First-principles data

At the r2SCAN+rVV10 level, Bi4TiBa4 (space group P-43n) shows an occupation n_5p per Ba atom of 6.0, a centre of gravity of the occupied Ba 5p states with respect to the top of the valence band of -13.46 eV, an occupation n_3d per Ti atom of 2.8, a centre of gravity of the occupied Ti 3d states with respect to the top of the valence band of -1.14 eV, an occupation n_6s per Bi atom of 1.8 and a centre of gravity of the occupied Bi 6s states with respect to the top of the valence band of -9.66 eV.

According to r2SCAN meta-GGA, Sc2S (space group Pnma) has an occupation n_3d per Sc atom of 2.0, a band center ε_3d − EF of occupied Sc states of -1.72 eV, an occupation n_3p per S atom of 4.7 and a band center ε_3p − EF of occupied S states of -5.44 eV.

According to r2SCAN meta-GGA, Pd4AuSb (space group C2/m) has an occupation n_4d per Pd atom of 9.4, a band center ε_4d − EF of occupied Pd states of -2.66 eV, an occupation n_5d per Au atom of 9.7, a band center ε_5d − EF of occupied Au states of -4.47 eV, an occupation n_5s per Sb atom of 1.6 and a band center ε_5s − EF of occupied Sb states of -10.19 eV.

At the r2SCAN+rVV10 level, bismuth tellurium chloride (space group P63mc) shows an occupation n_6s per Bi atom of 2.0, a centre of gravity of the occupied Bi 6s states with respect to the top of the valence band of -10.17 eV, an occupation n_6p per Bi atom of 2.4, an occupation n_5s per Te atom of 1.9, a centre of gravity of the occupied Te 5s states with respect to the top of the valence band of -10.21 eV and an occupation n_5p per Te atom of 4.2.

At the r2SCAN meta-GGA level, Ti2TeS2 (space group P21/m) shows an occupation n_3p per S atom of 4.6 and a band center ε_3p − EF of occupied S states of -4.04 eV.

At the r2SCAN meta-GGA level, Cs2PbS2O8 (space group R-3m) shows an occupation n_3p per S atom of 1.2, a centre of gravity of the occupied S 3p states with respect to the top of the valence band of -5.91 eV, an occupation n_2p per O atom of 4.9 and a centre of gravity of the occupied O 2p states with respect to the top of the valence band of -2.71 eV.

At the r2SCAN meta-GGA level, Sn6Mn4La (space group I-42m) shows an occupation n_5s per Sn atom of 1.5, a band center ε_5s − EF of occupied Sn states of -7.55 eV, an occupation n_5p per Sn atom of 2.8 and a band center ε_5p − EF of occupied Sn states of -3.09 eV.

According to r2SCAN+U, NiZnF5 (space group C2/c) has an occupation n_3d per Zn atom of 9.9, a centre of gravity of the occupied Zn 3d states with respect to the top of the valence band of -3.14 eV, an occupation n_3d per Ni atom of 7.9, a centre of gravity of the occupied Ni 3d states with respect to the top of the valence band of -2.76 eV, an occupation n_2p per F atom of 5.7 and a centre of gravity of the occupied F 2p states with respect to the top of the valence band of -2.49 eV.